First-principles data

With transition-state theory on r²SCAN+rVV10, we obtain for the reaction O-[C4H12NSi]* + Hf(OiPr)4 → O-Hf(OiPr)3* + [C4H12NSi]OiPr (Hf(OiPr)4 = tetraisopropoxohafnium) at a full inhibitor layer of bis(dimethylamino)dimethylsilane (bound by SiMe2(NMe2)2 + H* → SiC4H12N* + C2H7N; 1.7 per nm²) on amorphous HfO2 with 6.7 OH per nm² (1.19 nm² cell, gas at 10 Pa) (remark: not checked against measurements; crowded by its periodic images; one patch of a glass that a learned potential made; with estimated vibrations) a log10 of the prefactor of the reaction from the adsorbed state in s⁻¹ (250 °C) of 11.3 and a log10 of the rate constant of the reaction from the adsorbed state in s⁻¹ (250 °C) of -7.3.

Calculations on the reaction SiH2(NEt2)2 → SiH(NEt2)2* + H* (SiH2(NEt2)2 = bis(diethylamino)silane) at a full inhibitor layer of aniline (bound by aniline → C6H6N* + ½ H2; 2.7 per nm²) on bare W(110) (1.48 nm² cell) with r²SCAN+rVV10 (remark: not checked against measurements; the top may be a constrained point on the way into the layer) yield a transition-state energy (relative to the separated reactants) of -0.34 eV and a shift of the transition-state energy by the inhibitor (inhibited less uninhibited surface, each at its best site) of 3.62 eV.

Calculations on the reaction O-H* + Ni(dmap)2 → O-Ni(dmap)* + Hdmap (Ni(dmap)2 = bis(1-dimethylamino-2-propoxo)nickel) at a full inhibitor layer of (dimethylamino)trimethylsilane (bound by SiMe3(NMe2) + H* → SiC3H9* + C2H7N; 2.8 per nm²) on OH-terminated amorphous SiO2 (4.1 OH nm⁻²) (1.45 nm² slab cell, gas phase at 10 Pa) with transition-state theory on HSE06-D3(BJ)//r²SCAN+rVV10 (remark: not checked against measurements; crowded by its periodic images; from a constrained structure, not a true saddle; its electronic state is in doubt; one patch of a glass that a learned potential made; the final products' energy is unknown; the slab has a lower form; with estimated vibrations) yield a log10 of the net rate per site in s⁻¹, ignoring competing reactions (150 °C) of -31.9, a log10 of the net rate per site in s⁻¹, ignoring competing reactions (250 °C) of -26.7 and a log10 of the net rate per site in s⁻¹, ignoring competing reactions (350 °C) of -23.2.

Calculations on the reaction RuCpEt(CO)2 → Ru(C5H5)Et(CO)* + CO* (RuCpEt(CO)2 = dicarbonyl(cyclopentadienyl)(ethyl)ruthenium) at a full inhibitor layer of aniline (bound by aniline → C6H6N* + ½ H2; 5.4 per nm²) on bare Cu(111) (1.48 nm² cell, gas at 10 Pa) with transition-state theory on r²SCAN+rVV10 (remark: not checked against measurements; a structure isn't fully relaxed; a surface atom is drawn up, over an unknown barrier; from a constrained structure, not a true saddle; its electronic state is in doubt; with estimated vibrations) yield a Arrhenius activation energy of the reaction from the adsorbed state (250 °C) of 3.03 eV, a log10 of the prefactor of the reaction from the adsorbed state in s⁻¹ (250 °C) of 12.2, a log10 of the rate constant of the reaction from the adsorbed state in s⁻¹ (250 °C) of -16.9 and a log10 of the reaction probability per collision (250 °C) of -31.3.

With transition-state theory on optB88-vdW//r²SCAN+rVV10, we obtain for H2 adsorbed on a full inhibitor layer of butyltrihydroxysilane (bound by Si(nBu)(OH)3 → SiC4H11O3* + ½ H2; 5.6 per nm²) on clean TiN(100) surface (1.78 nm² slab cell, gas phase at 10 Pa) (remark: r2SCAN+rVV10 missed its lab check on layers' densities and losses) a log10 of the equilibrium fractional coverage by the intact molecule, ignoring reactions (250 °C) of -6.5.

With rev-vdW-DF2//r²SCAN+rVV10, we obtain for dicarbonyl(cyclopentadienyl)cobalt adsorbed on a full inhibitor layer of acetic acid (bound by AcOH → C2H3O2* + ½ H2; 7.6 per nm²) on bare Ru(0001) surface (1.57 nm² surface unit cell) (remark: not checked against measurements) a molecular adsorption energy (negative if bound) of -0.37 eV.

Calculations on the reaction Si-H* + Hf(MeCp)2Me(OMe) → Si-Hf(MeCp)2Me* + MeOH (Hf(MeCp)2Me(OMe) = methoxo(methyl)bis(methylcyclopentadienyl)hafnium) on (110) face of silicon in which every outermost atom carries one hydrogen atom (1.25 nm² slab cell, gas phase at 10 Pa) with transition-state theory on r²SCAN+rVV10 (remark: this method missed its lab check on sticking probabilities; a lower path may exist; the saddle may be that of another motion; with estimated vibrations) yield a log10 of the prefactor of the reaction from the adsorbed state in s⁻¹ (250 °C) of 11.8 and a log10 of the rate constant of the reaction from the adsorbed state in s⁻¹ (250 °C) of -10.6.